## K₂AgSb (space group Cmcm, #63)
PBE results
mass per unit volume: 3.619 g/cm³
mean NN distance: 3.165 Å
lattice parameter along the a axis: 10.61 Å
lattice parameter b: 8.353 Å
lattice constant c: 6.375 Å
average distance from Ag to its 2 nearest neighbors: 2.723 Å

## Al₅InAs₆ (space group P31m, #157)
PBEsol results
mass per unit volume: 4.085 g/cm³
mean NN distance: 2.469 Å
lattice parameter along the a axis: 7.018 Å
lattice constant c: 6.663 Å
average distance from In to its 4 nearest neighbors: 2.622 Å
average distance from Al to its 4 nearest neighbors: 2.462 Å